Calculated properties

According to DFT-LDA, Ru-site Cu (Cu_{Ru}) in VRuCoSi3 [R3m] (1 of 4 replaced) has a near-Fermi-level density of states (DOS, window half-width ≈ 0.4 eV) of 0.593 states/eV per atom.
According to DFT (PBEsol), neutral interstitial Hf (Hf_{i}) in HfNbNiSi2 [C2/m] (supercell of 30 atoms) has a near-Fermi-level density of states (DOS, window half-width ≈ 0.4 eV) of 0.454 states/eV per atom.
At the DFT (r2SCAN) level, a neutral S monovacancy (V_{S}) (site 4 of 4) in TaMoS4 [P1] (supercell of 36 atoms) shows a near-Fermi-level density of states (DOS, window half-width ≈ 0.4 eV) of 0.359 states/eV per atom.
According to DFT (PBEsol), Au6AgSn [P-6m2] has a near-Fermi-level density of states (DOS, window half-width ≈ 0.4 eV) of 0.288 states/eV per atom.
At the hybrid DFT (HSE06) level, a neutral Ga monovacancy (V_{Ga}) in RhZn2Ga [P4/mmm] (supercell of 32 atoms) shows a near-Fermi-level density of states (DOS, window half-width ≈ 0.4 eV) of 0.332 states/eV per atom.
At the r2SCAN+D3(BJ) level, Ca4Ag2AuBi [R-3m] shows a near-Fermi-level density of states (DOS, window half-width ≈ 0.4 eV) of 0.497 states/eV per atom.
According to TPSS, a neutral Pt monovacancy (V_{Pt}) (next to 6 Al and 3 Hf) in HfPtAl [P31m] (supercell of 27 atoms) has a near-Fermi-level density of states (DOS, window half-width ≈ 0.4 eV) of 0.483 states/eV per atom.
According to LDA (VWN), Mg5RhAg [P4/mmm] has a near-Fermi-level density of states (DOS, window half-width ≈ 0.4 eV) of 0.409 states/eV per atom.